Simulation summary

Compound	Symmetry	System	Functional	Minimum Mn–Si interatomic distance in charge state +1 [Å]	Magnitude of the Mn displacement from its lattice site for defect charge +1 [Å]	Minimum Mn–Si interatomic distance in charge state 0 [Å]	Magnitude of the Mn displacement from its lattice site for defect charge 0 [Å]	Minimum Mn–Si interatomic distance in charge state -1 [Å]	Magnitude of the Mn displacement from its lattice site for defect charge -1 [Å]
diamond cubic silicon	Fd-3m	substitutional Mn (Mn(Si))	DFT-r2SCAN	2.40	0.13	2.40	0.01	2.38	0.04